Relaxed structures from a DFT study of a Ge dangling bond (backed by three Si) near the interface of SiO2 on relaxed Si0.75Ge0.25(001)

They can include metastable forms and reference structures, such as a clean host or a free molecule. Learned potentials proposed many of the starting structures, and made any amorphous part.

A reaction's end (FGe24H4O72Si112, net moment 1 μB), relaxed in r2SCAN:
213
Lattice="10.9898 0 0 0 10.9898 0 0.0872 0.6446 30.3031" pbc="T T T"
H 2.709 8.329 0.016
O 10.586 5.243 0.13
O 10.921 0.365 0.291
O 5.32 9.146 0.405
O 3.524 10.969 0.375
Ge 1.703 7.312 0.543
Ge 6.608 1.26 0.57
Si 4.676 4.715 0.709
Si 6.564 6.262 0.719
Si 0.955 1.527 0.835
Si 9.863 10.193 0.78
Si 9.481 4.34 0.906
Si 5.781 8.247 1.705
Si 2.746 0.402 1.794
Si 2.865 5.708 1.892
Si 0.105 8.504 1.931
Si 8.209 0.234 2.036
Si 5.578 2.929 1.961
Si 10.827 2.963 2.196
Si 8.192 5.657 2.265
Si 4.214 7.116 3.225
Si 1.544 9.827 3.235
Si 4.141 1.61 3.272
Si 1.443 4.339 3.271
Si 9.681 7.146 3.319
Si 6.943 9.684 3.259
Si 9.528 1.552 3.49
Si 6.916 4.165 3.488
Ge 5.505 0.12 4.601
Si 2.863 8.462 4.641
Ge 0.068 0.139 4.669
Si 2.792 2.969 4.666
Ge 0.048 5.699 4.671
Ge 5.494 5.662 4.689
Si 8.331 8.457 4.715
Si 8.272 2.909 4.89
Ge 6.867 1.489 6.138
Ge 1.432 1.584 6.077
Si 4.123 4.3 6.101
Si 9.678 4.321 6.128
Ge 1.46 7.1 6.061
Ge 6.942 7.054 6.08
Si 4.162 9.792 6.077
Si 9.678 9.787 6.112
Si 5.536 8.444 7.444
Si 2.811 0.174 7.451
Si 0.047 2.947 7.472
Si 5.496 2.928 7.469
Si 2.788 5.68 7.463
Si 8.305 5.673 7.481
Si 0.05 8.435 7.475
Si 8.311 11.14 7.484
Si 4.14 1.566 8.827
Si 9.66 1.568 8.814
Si 1.431 4.296 8.816
Si 6.927 4.274 8.806
Si 4.159 7.072 8.795
Si 9.651 7.067 8.825
Si 1.446 9.791 8.819
Si 6.926 9.778 8.812
Si 8.312 2.933 10.18
Si 2.804 2.953 10.183
Ge 11.006 5.643 10.19
Ge 5.519 5.661 10.166
Si 2.818 8.43 10.188
Si 8.282 8.438 10.177
Ge 0.049 11.167 10.2
Ge 5.541 11.167 10.193
Ge 1.453 1.602 11.617
Ge 6.951 1.588 11.615
Si 4.148 4.294 11.577
Si 9.641 4.267 11.601
Ge 1.437 7.029 11.582
Ge 6.912 7.064 11.584
Si 4.172 9.782 11.58
Si 9.629 9.78 11.556
Si 8.279 5.651 12.937
Si 10.972 8.394 12.889
Si 2.859 11.176 12.947
Si 0.044 2.967 13.007
Si 5.549 3.008 12.958
Si 2.786 5.609 12.983
Si 5.504 8.42 12.976
Si 8.331 11.153 12.969
Si 1.378 9.78 14.138
Si 4.254 1.596 14.296
Si 9.659 1.592 14.331
Si 4.084 7.044 14.309
Si 9.654 6.979 14.281
Si 6.969 9.74 14.286
Si 1.441 4.27 14.43
Si 6.876 4.405 14.358
Si 8.287 3.019 15.629
Si 2.646 8.418 15.561
Si 8.337 8.371 15.644
Ge 0.078 11.137 15.633
Si 2.826 2.825 15.745
Ge 5.677 11.171 15.655
Ge 0.062 5.722 15.809
Ge 5.468 5.811 15.792
Ge 3.749 10.143 16.705
Si 2.011 0.818 16.842
Si 10.118 9.335 16.842
Si 7.11 1.579 17
Si 0.88 7.698 16.964
Si 4.201 4.234 17.078
Si 6.89 7.249 17.144
Ge 9.746 4.138 17.179
H 10.753 3.074 17.633
O 8.356 0.957 17.903
O 7.528 6.12 18.122
O 3.272 5.07 18.193
O 6.316 8.396 18.187
H 3.941 9.742 18.156
Si 5.468 2.624 18.27
O 9.722 9.752 18.395
O 1.841 0.674 18.508
O 1.11 7.596 18.616
O 4.341 1.499 18.686
Si 8.732 5.416 18.935
Si 8.835 10.93 19.062
O 0.863 5.111 19.317
Si 2.897 1.506 19.416
O 2.231 2.958 19.39
Si 2.357 4.533 19.42
O 9.753 6.583 19.446
O 6.086 3.141 19.677
Si 0.365 6.611 19.664
Si 6.458 9.063 19.658
O 7.475 10.312 19.684
O 9.723 0.705 20.195
O 5.005 9.589 20.183
O 8.074 4.733 20.259
Si 6.617 4.213 20.743
O 5.534 5.408 20.834
O 6.993 7.993 20.769
O 3.138 1.062 20.939
O 2.964 4.917 20.858
O 3.788 7.383 20.881
O 0.761 6.93 21.192
Si 4.11 5.891 21.409
Si 4.191 8.861 21.39
Si 10.259 11.299 21.675
O 2.868 9.653 21.846
O 9.943 9.725 21.843
O 0.853 0.481 21.951
Si 2.437 11.199 22.111
O 6.756 3.457 22.153
Si 6.738 8.031 22.375
O 5.263 8.683 22.617
Si 0.445 6.657 22.749
O 9.439 1.138 22.788
O 6.857 6.533 22.947
O 4.051 5.849 23.019
O 10.947 5.161 23.136
O 10.123 7.498 23.127
O 7.834 8.918 23.148
Si 9.444 8.938 23.153
O 2.982 0.604 23.577
O 1.762 7.007 23.632
Si 6.348 3.092 23.668
O 4.986 2.247 23.755
Si 9.059 1.833 24.195
Si 3.107 6.333 24.245
O 7.489 2.142 24.268
O 9.898 3.184 24.331
Si 10.043 4.767 24.427
Si 7.053 5.874 24.413
O 6.223 4.484 24.496
O 9.923 9.586 24.516
Si 3.926 1.395 24.626
O 8.614 5.511 24.554
O 2.769 5.041 25.138
O 3.905 7.4 25.16
O 3.003 2.447 25.428
O 9.392 0.927 25.476
O 6.505 6.944 25.51
O 4.64 11.425 25.729
O 10.838 5.133 25.784
Si 10.075 10.508 25.796
O 0.677 10.683 26.025
Si 3.142 3.868 26.166
Si 5.14 7.519 26.21
O 5.24 9.06 26.695
O 4.588 4.057 26.858
Si 4.498 10.465 27.042
O 9.409 9.812 27.098
O 2.918 10.22 27.305
O 2.139 3.893 27.411
Si 10.573 5.091 27.364
Si 1.447 10.837 27.434
O 4.876 6.593 27.513
O 9.07 5.574 27.717
O 1.423 1.404 27.819
O 10.715 3.548 27.954
Si 5.127 5.064 28
O 0.665 6.087 28.05
O 6.688 4.674 28.134
H 9.411 2.492 28.203
F 8.789 1.796 28.318
Si 1.216 2.92 28.273
O 5.067 11.113 28.431
O 0.616 9.999 28.539
Si 10.047 9.512 28.55
Si 7.937 5.38 28.855
O 10.088 7.95 28.914
O 4.414 4.911 29.448
Si 0.294 6.948 29.381
O 7.393 6.775 29.518
O 9.236 10.26 29.724
O 1.555 3.032 29.837
O 8.549 4.418 30.03
Si 5.088 11.25 30.068

A reaction's end (FGe24H4O72Si112, net moment 1 μB), relaxed in r2SCAN:
213
Lattice="10.9898 0 0 0 10.9898 0 0.0872 0.6446 30.3031" pbc="T T T"
H 2.712 8.35 0.007
Ge 6.894 0.94 0.069
H 6.388 2.386 0.12
O 10.626 5.245 0.148
O 10.969 0.34 0.306
O 3.66 0.042 0.406
O 5.243 9.034 0.368
Ge 1.715 7.326 0.534
Si 4.699 4.752 0.724
Si 6.609 6.253 0.73
Si 0.996 1.521 0.82
Si 9.916 10.175 0.814
Si 9.521 4.334 0.912
Si 5.78 8.225 1.702
Si 2.807 0.433 1.787
Si 2.882 5.735 1.891
Si 8.234 0.268 1.997
Si 0.152 8.508 1.962
Si 10.875 2.963 2.189
Si 5.52 3.128 2.18
Si 8.242 5.669 2.273
Si 4.23 7.129 3.242
Si 6.946 9.719 3.215
Si 1.587 9.862 3.24
Si 4.159 1.627 3.309
Si 1.469 4.357 3.271
Si 9.709 7.169 3.333
Si 9.539 1.591 3.475
Si 6.957 4.272 3.586
Ge 5.531 0.134 4.613
Ge 0.082 0.172 4.661
Si 2.809 2.998 4.684
Ge 0.071 5.714 4.679
Si 2.886 8.489 4.652
Si 8.343 8.504 4.696
Ge 5.514 5.743 4.758
Si 8.303 2.936 4.91
Ge 6.889 1.512 6.144
Ge 1.438 1.617 6.085
Si 4.143 4.329 6.116
Si 9.704 4.348 6.145
Ge 1.48 7.122 6.067
Ge 6.967 7.134 6.115
Si 4.181 9.818 6.091
Si 9.695 9.817 6.105
Si 2.82 0.202 7.453
Si 8.331 0.174 7.49
Si 5.513 2.95 7.476
Si 0.062 2.974 7.492
Si 2.804 5.705 7.475
Si 8.322 5.709 7.484
Si 0.062 8.458 7.471
Si 5.552 8.493 7.477
Si 4.152 1.59 8.832
Si 9.673 1.593 8.825
Si 1.447 4.322 8.829
Si 6.943 4.301 8.806
Si 4.175 7.097 8.804
Si 9.667 7.093 8.831
Si 1.457 9.814 8.819
Si 6.944 9.818 8.835
Si 2.818 2.973 10.191
Si 8.322 2.958 10.185
Ge 5.532 5.681 10.171
Ge 11.017 5.666 10.197
Si 2.826 8.452 10.191
Si 8.295 8.46 10.185
Ge 0.062 11.186 10.204
Ge 5.551 11.198 10.206
Ge 1.465 1.62 11.621
Ge 6.961 1.616 11.623
Si 4.16 4.314 11.582
Si 9.651 4.288 11.605
Ge 1.448 7.05 11.587
Ge 6.924 7.082 11.588
Si 4.181 9.802 11.583
Si 9.643 9.8 11.561
Si 8.287 5.667 12.942
Si 10.981 8.41 12.894
Si 0.051 2.983 13.009
Si 5.557 3.027 12.964
Si 2.793 5.625 12.984
Si 5.511 8.435 12.976
Si 2.865 11.19 12.951
Si 8.339 11.172 12.97
Si 1.385 9.792 14.143
Si 4.261 1.609 14.294
Si 9.665 1.607 14.331
Si 9.663 6.994 14.286
Si 4.088 7.06 14.309
Si 6.978 9.753 14.283
Si 1.446 4.286 14.429
Si 6.884 4.419 14.362
Si 8.292 3.028 15.631
Si 2.649 8.427 15.567
Si 8.34 8.383 15.644
Ge 0.077 11.145 15.633
Ge 5.684 11.18 15.65
Si 2.825 2.833 15.737
Ge 0.068 5.734 15.814
Ge 5.467 5.818 15.787
Ge 3.756 10.155 16.699
Si 2.012 0.823 16.832
Si 10.118 9.345 16.848
Si 7.11 1.585 16.998
Si 0.883 7.709 16.976
Si 4.195 4.242 17.068
Si 6.886 7.254 17.133
Ge 9.75 4.146 17.179
H 10.757 3.08 17.631
O 8.345 0.965 17.917
O 7.528 6.125 18.107
O 3.255 5.069 18.178
O 6.3 8.393 18.173
H 3.947 9.761 18.152
Si 5.46 2.629 18.252
O 9.717 9.762 18.399
O 1.838 0.665 18.494
O 1.11 7.603 18.629
O 4.333 1.509 18.679
Si 8.729 5.426 18.927
Si 8.818 10.928 19.07
O 0.848 5.112 19.304
Si 2.887 1.505 19.405
O 2.207 2.95 19.368
Si 2.338 4.526 19.402
O 9.746 6.597 19.436
O 6.094 3.148 19.65
Si 6.441 9.051 19.649
Si 0.357 6.612 19.667
O 7.457 10.299 19.678
O 9.69 0.688 20.222
O 4.988 9.574 20.174
O 8.069 4.747 20.25
Si 6.61 4.221 20.72
O 2.951 4.896 20.84
O 5.518 5.411 20.802
O 6.974 7.972 20.75
O 3.127 1.055 20.925
O 3.758 7.368 20.856
O 0.739 6.905 21.203
Si 4.092 5.878 21.383
Si 4.169 8.841 21.374
Si 10.243 11.281 21.696
O 2.849 9.639 21.825
O 0.84 0.477 21.93
O 9.947 9.706 21.881
O 6.738 3.457 22.124
Si 2.42 11.185 22.09
Si 6.719 8.001 22.357
O 5.24 8.646 22.6
O 9.437 1.116 22.821
Si 0.417 6.612 22.756
O 6.854 6.504 22.928
O 4.04 5.828 22.991
O 10.904 5.115 23.123
O 10.106 7.468 23.147
O 7.81 8.894 23.126
Si 9.419 8.906 23.172
O 2.957 0.583 23.558
Si 6.318 3.082 23.631
O 1.739 6.934 23.642
O 4.972 2.21 23.7
Si 9.032 1.817 24.22
O 7.473 2.166 24.245
Si 3.097 6.267 24.233
O 9.921 3.132 24.395
Si 10.031 4.724 24.439
Si 7.031 5.831 24.391
O 6.16 4.467 24.462
O 8.58 5.429 24.54
Si 3.933 1.353 24.591
O 9.846 9.532 24.563
O 2.802 4.956 25.111
O 3.886 7.329 25.157
O 9.264 0.883 25.503
O 3.046 2.384 25.452
O 6.496 6.896 25.495
O 4.669 11.352 25.65
O 10.831 5.154 25.772
Si 9.994 10.488 25.819
O 0.592 10.72 26.005
Si 3.178 3.814 26.174
Si 5.127 7.45 26.196
O 5.22 8.996 26.651
O 4.62 4.011 26.877
Si 4.455 10.391 26.948
O 9.368 9.804 27.145
O 2.865 10.173 27.155
O 2.172 3.86 27.409
Si 10.59 5.065 27.36
Si 1.421 10.83 27.382
O 4.879 6.546 27.516
O 9.097 5.58 27.727
O 1.451 1.379 27.82
O 10.733 3.536 27.924
Si 5.156 5.024 28.016
O 0.689 6.067 28.046
O 6.722 4.656 28.141
Si 1.206 2.903 28.251
O 4.978 11.01 28.362
O 0.626 9.977 28.506
Si 10.061 9.486 28.567
F 7.973 1.532 28.922
Si 7.972 5.366 28.859
O 10.106 7.924 28.914
Si 0.32 6.93 29.371
O 4.468 4.875 29.481
O 7.416 6.761 29.525
O 1.564 3.021 29.816
O 9.286 10.216 29.774
O 8.58 4.421 30.049
Si 5.101 11.128 29.982

A reaction's end (FGe24H4O72Si112, net moment 1 μB), relaxed in r2SCAN:
213
Lattice="10.9898 0 0 0 10.9898 0 0.0872 0.6446 30.3031" pbc="T T T"
H 2.705 8.325 0.015
O 10.572 5.241 0.117
O 10.926 0.373 0.299
O 5.322 9.143 0.406
O 3.523 10.962 0.382
Ge 1.696 7.309 0.537
Ge 6.6 1.253 0.578
Si 4.669 4.718 0.726
Si 6.554 6.259 0.729
Si 0.964 1.534 0.837
Si 9.864 10.202 0.772
Si 9.479 4.335 0.904
Si 5.775 8.248 1.711
Si 2.745 0.4 1.799
Si 2.855 5.712 1.897
Si 0.098 8.504 1.922
Si 8.209 0.233 2.039
Si 5.576 2.927 1.966
Si 10.828 2.965 2.196
Si 8.193 5.657 2.264
Si 4.207 7.118 3.228
Si 1.536 9.827 3.233
Si 4.139 1.608 3.277
Si 1.439 4.34 3.276
Si 9.679 7.149 3.317
Si 6.941 9.684 3.262
Si 9.527 1.555 3.491
Si 6.915 4.168 3.488
Ge 5.504 0.121 4.606
Si 2.856 8.464 4.641
Ge 0.066 0.141 4.67
Si 2.79 2.97 4.668
Ge 0.044 5.702 4.673
Ge 5.491 5.663 4.689
Si 8.329 8.458 4.717
Si 8.27 2.911 4.891
Ge 6.866 1.491 6.14
Ge 1.431 1.584 6.077
Si 4.121 4.301 6.103
Si 9.677 4.323 6.128
Ge 1.457 7.101 6.064
Ge 6.939 7.055 6.081
Si 4.158 9.792 6.078
Si 9.677 9.788 6.113
Si 5.534 8.444 7.444
Si 2.809 0.175 7.452
Si 0.046 2.948 7.472
Si 5.494 2.929 7.47
Si 2.787 5.681 7.464
Si 8.303 5.674 7.482
Si 0.049 8.436 7.477
Si 8.31 11.141 7.485
Si 4.139 1.566 8.828
Si 9.659 1.569 8.815
Si 1.43 4.297 8.817
Si 6.926 4.274 8.807
Si 4.158 7.072 8.796
Si 9.649 7.067 8.826
Si 1.445 9.792 8.821
Si 6.925 9.779 8.812
Si 8.312 2.934 10.181
Si 2.803 2.953 10.184
Ge 11.005 5.643 10.19
Ge 5.518 5.661 10.167
Si 2.817 8.43 10.188
Si 8.28 8.439 10.177
Ge 0.049 11.167 10.202
Ge 5.54 11.167 10.193
Ge 1.453 1.602 11.617
Ge 6.951 1.588 11.615
Si 4.147 4.294 11.578
Si 9.641 4.267 11.602
Ge 1.437 7.029 11.583
Ge 6.912 7.064 11.584
Si 4.171 9.782 11.581
Si 9.629 9.78 11.556
Si 8.279 5.651 12.937
Si 10.972 8.394 12.889
Si 2.859 11.176 12.948
Si 0.044 2.966 13.008
Si 5.549 3.007 12.959
Si 2.786 5.608 12.984
Si 5.504 8.42 12.976
Si 8.331 11.153 12.97
Si 1.378 9.78 14.138
Si 4.254 1.595 14.296
Si 9.66 1.591 14.331
Si 4.084 7.044 14.31
Si 9.654 6.978 14.281
Si 6.969 9.74 14.286
Si 1.442 4.269 14.431
Si 6.877 4.404 14.358
Si 8.288 3.017 15.628
Si 2.646 8.416 15.561
Si 8.337 8.371 15.643
Ge 0.079 11.136 15.635
Si 2.826 2.825 15.746
Ge 5.677 11.17 15.656
Ge 0.062 5.721 15.809
Ge 5.469 5.81 15.793
Ge 3.749 10.141 16.705
Si 2.012 0.817 16.844
Si 10.118 9.332 16.841
Si 7.111 1.576 16.999
Si 0.881 7.696 16.964
Si 4.204 4.233 17.079
Si 6.892 7.249 17.143
Ge 9.747 4.135 17.179
H 10.755 3.07 17.63
O 8.358 0.951 17.898
O 7.533 6.12 18.118
O 3.278 5.068 18.197
O 6.317 8.393 18.187
H 3.941 9.738 18.156
Si 5.47 2.62 18.268
O 9.721 9.746 18.395
O 1.843 0.673 18.509
O 1.112 7.592 18.615
O 4.344 1.494 18.681
Si 8.734 5.414 18.933
Si 8.836 10.927 19.06
O 0.867 5.105 19.313
Si 2.903 1.502 19.417
O 2.239 2.954 19.392
Si 2.361 4.53 19.423
O 9.757 6.579 19.446
O 6.085 3.139 19.676
Si 0.369 6.605 19.663
Si 6.46 9.06 19.659
O 7.475 10.31 19.683
O 9.725 0.703 20.19
O 5.006 9.582 20.185
O 8.072 4.733 20.256
Si 6.614 4.216 20.739
O 5.531 5.413 20.821
O 6.998 7.989 20.768
O 3.15 1.058 20.938
O 2.963 4.916 20.863
O 3.786 7.381 20.896
O 0.769 6.921 21.19
Si 4.111 5.887 21.413
Si 4.196 8.859 21.398
Si 10.267 11.292 21.668
O 9.946 9.718 21.829
O 0.861 0.474 21.936
O 2.877 9.654 21.857
Si 2.443 11.2 22.111
O 6.745 3.47 22.153
Si 6.744 8.023 22.375
O 5.273 8.682 22.621
Si 0.458 6.651 22.749
O 9.459 1.127 22.789
O 6.85 6.524 22.945
O 4.062 5.835 23.025
O 10.959 5.158 23.144
O 10.14 7.498 23.125
O 7.845 8.903 23.148
Si 9.455 8.934 23.144
O 2.978 0.615 23.578
O 1.777 7.003 23.628
Si 6.351 3.083 23.666
O 4.969 2.27 23.756
Si 9.051 1.824 24.188
O 7.475 2.089 24.219
Si 3.115 6.325 24.248
O 9.856 3.195 24.311
Si 10.043 4.77 24.43
Si 7.064 5.874 24.412
O 6.264 4.467 24.515
O 9.936 9.593 24.502
Si 3.924 1.403 24.628
O 8.632 5.548 24.552
O 2.768 5.037 25.145
O 3.911 7.392 25.166
O 3.003 2.445 25.446
O 9.406 0.933 25.474
O 6.509 6.942 25.509
O 4.645 11.428 25.72
O 10.834 5.114 25.791
Si 10.091 10.513 25.782
O 0.691 10.686 26.017
Si 3.136 3.867 26.179
Si 5.15 7.528 26.207
O 5.249 9.069 26.687
O 4.589 4.078 26.862
Si 4.506 10.475 27.036
O 9.421 9.817 27.086
F 7.238 2.193 27.253
O 2.926 10.23 27.3
O 2.15 3.892 27.432
Si 10.565 5.077 27.374
Si 1.455 10.846 27.43
H 6.995 3.054 27.53
O 4.9 6.614 27.525
O 9.057 5.581 27.719
O 1.411 1.408 27.826
O 10.716 3.566 27.983
Si 5.112 5.086 28.007
O 0.639 6.12 28.032
O 6.683 4.649 28.136
Si 1.194 2.927 28.28
O 5.065 11.108 28.435
Si 10.053 9.526 28.542
O 0.628 9.99 28.529
Si 7.941 5.382 28.863
O 10.064 7.974 28.95
Si 0.276 6.957 29.376
O 4.419 4.927 29.457
O 7.356 6.762 29.512
O 9.243 10.328 29.685
O 1.57 3.029 29.842
O 8.529 4.416 30.041
Si 5.083 11.245 30.067

A reaction's end (FGe24H4O72Si112, net moment 1 μB), relaxed in r2SCAN:
213
Lattice="10.9898 0 0 0 10.9898 0 0.0872 0.6446 30.3031" pbc="T T T"
H 2.731 8.336 0.039
Ge 6.277 1.388 0.104
O 10.642 5.228 0.138
O 10.923 0.388 0.301
O 5.323 9.079 0.447
O 3.463 10.822 0.401
Ge 1.726 7.319 0.56
Si 4.697 4.771 0.725
Si 0.981 1.537 0.831
Si 6.611 6.279 0.771
Si 9.855 10.234 0.786
Si 9.513 4.351 0.908
Si 2.737 0.369 1.802
Si 5.799 8.233 1.769
Si 5.625 2.908 1.911
Si 2.883 5.727 1.941
Si 0.107 8.516 1.941
Si 8.268 0.239 2.154
Si 10.853 2.965 2.201
Si 8.245 5.661 2.288
Si 4.172 1.602 3.237
Si 1.457 4.344 3.288
Si 4.227 7.124 3.274
Si 9.704 7.162 3.343
Si 6.949 9.699 3.294
Si 1.541 9.83 3.262
Si 9.587 1.564 3.543
Si 6.953 4.15 3.468
Ge 5.508 0.133 4.624
Ge 0.11 0.14 4.723
Si 2.829 2.966 4.652
Ge 5.525 5.644 4.691
Ge 0.069 5.707 4.693
Si 2.869 8.47 4.672
Si 8.353 8.466 4.742
Si 8.293 2.914 4.91
Ge 1.481 1.596 6.096
Si 4.147 4.295 6.105
Si 9.694 4.331 6.144
Ge 6.962 7.048 6.09
Ge 1.474 7.103 6.087
Si 4.173 9.8 6.099
Si 9.694 9.794 6.139
Ge 6.883 1.494 6.152
Si 2.835 0.18 7.481
Si 5.513 2.93 7.484
Si 0.071 2.952 7.478
Si 2.809 5.676 7.471
Si 8.324 5.677 7.5
Si 0.066 8.436 7.499
Si 5.551 8.44 7.451
Si 8.323 11.145 7.503
Si 4.162 1.571 8.849
Si 9.68 1.573 8.822
Si 1.448 4.299 8.826
Si 6.942 4.277 8.818
Si 4.174 7.071 8.803
Si 9.664 7.07 8.844
Si 1.461 9.796 8.836
Si 6.939 9.777 8.823
Si 8.329 2.936 10.188
Si 2.816 2.954 10.196
Ge 0.031 5.643 10.201
Ge 5.532 5.662 10.178
Si 2.832 8.428 10.196
Si 8.292 8.44 10.191
Ge 0.061 11.17 10.213
Ge 5.557 11.165 10.207
Ge 1.465 1.604 11.628
Ge 6.968 1.589 11.622
Si 4.158 4.297 11.586
Si 9.653 4.268 11.609
Ge 1.449 7.03 11.591
Ge 6.922 7.065 11.594
Si 4.183 9.781 11.588
Si 9.64 9.783 11.566
Si 8.29 5.651 12.944
Si 10.982 8.394 12.896
Si 0.052 2.967 13.016
Si 5.56 3.005 12.961
Si 2.793 5.608 12.99
Si 5.512 8.42 12.984
Si 2.868 11.173 12.954
Si 8.342 11.154 12.978
Si 1.385 9.78 14.145
Si 4.264 1.592 14.297
Si 9.667 1.592 14.338
Si 4.087 7.045 14.312
Si 9.664 6.979 14.288
Si 6.978 9.74 14.29
Si 1.447 4.27 14.436
Si 6.883 4.404 14.359
Si 8.29 3.017 15.631
Si 2.651 8.415 15.568
Si 8.345 8.371 15.647
Ge 0.082 11.135 15.64
Si 2.83 2.818 15.741
Ge 5.686 11.167 15.659
Ge 0.068 5.721 15.817
Ge 5.47 5.807 15.786
Ge 3.757 10.142 16.706
Si 2.017 0.812 16.845
Si 10.121 9.335 16.852
Si 7.113 1.578 17.003
Si 0.885 7.699 16.973
Si 4.199 4.231 17.066
Si 6.884 7.251 17.132
Ge 9.744 4.137 17.18
H 10.746 3.07 17.637
O 8.358 0.965 17.914
O 7.516 6.12 18.109
O 3.254 5.067 18.165
O 6.301 8.4 18.165
H 3.943 9.744 18.158
Si 5.464 2.625 18.26
O 9.722 9.759 18.402
O 1.848 0.659 18.509
O 1.115 7.595 18.624
O 4.342 1.502 18.69
Si 8.722 5.425 18.924
Si 8.828 10.931 19.072
O 0.843 5.104 19.287
Si 2.896 1.505 19.417
O 2.217 2.951 19.361
Si 2.338 4.527 19.39
O 9.745 6.597 19.417
Si 6.443 9.06 19.641
O 6.096 3.156 19.652
Si 0.354 6.603 19.654
O 7.46 10.308 19.673
O 9.703 0.695 20.22
O 4.992 9.583 20.172
O 8.067 4.756 20.254
Si 6.607 4.231 20.724
O 6.981 7.979 20.736
O 2.944 4.911 20.826
O 5.51 5.416 20.804
O 3.133 1.075 20.943
O 3.753 7.383 20.859
O 0.731 6.892 21.189
Si 4.083 5.889 21.381
Si 4.175 8.853 21.378
Si 10.255 11.293 21.697
O 2.867 9.663 21.846
O 0.85 0.491 21.946
O 9.961 9.717 21.872
O 6.744 3.465 22.126
Si 2.433 11.208 22.115
Si 6.731 8.007 22.343
O 5.252 8.647 22.595
Si 0.409 6.621 22.747
O 9.442 1.127 22.819
O 6.878 6.506 22.9
O 4.018 5.832 22.987
O 10.921 5.123 23.143
O 10.083 7.462 23.113
O 7.814 8.912 23.11
Si 9.422 8.911 23.155
O 2.963 0.613 23.586
Si 6.325 3.101 23.637
O 1.729 6.99 23.615
O 4.976 2.235 23.707
Si 9.037 1.823 24.22
Si 3.078 6.314 24.218
O 7.481 2.183 24.252
O 9.927 3.138 24.407
Si 7.041 5.854 24.375
O 6.169 4.491 24.458
Si 10.036 4.732 24.451
O 8.586 5.439 24.538
O 9.867 9.524 24.547
Si 3.925 1.413 24.616
O 2.731 5.033 25.117
O 3.89 7.383 25.109
O 3.031 2.473 25.433
O 6.505 6.949 25.444
O 9.266 0.872 25.496
O 4.657 11.456 25.716
O 10.815 5.162 25.794
Si 10.008 10.478 25.804
O 0.6 10.722 26.002
Si 5.137 7.52 26.14
Si 3.148 3.896 26.173
O 5.231 9.073 26.563
O 4.585 4.155 26.846
Si 4.459 10.434 26.97
O 9.381 9.785 27.128
O 2.866 10.221 27.177
O 2.15 3.902 27.418
Si 10.573 5.114 27.381
Si 1.415 10.863 27.387
O 4.897 6.657 27.475
O 9.083 5.645 27.743
O 1.4 1.42 27.802
O 10.72 3.596 27.98
Si 5.116 5.135 28.015
O 0.665 6.144 28.036
O 6.685 4.774 28.162
Si 1.198 2.941 28.267
O 4.992 10.932 28.424
O 0.619 10.009 28.512
Si 10.053 9.522 28.572
Si 7.947 5.457 28.872
O 10.096 7.982 29.012
F 5.199 2.716 29.171
Si 0.317 6.959 29.395
O 4.368 5.169 29.456
O 7.418 6.849 29.562
H 7.682 2.153 29.659
O 9.243 10.336 29.709
O 1.574 3.026 29.831
O 8.544 4.483 30.05
Si 5.005 11.119 30.043
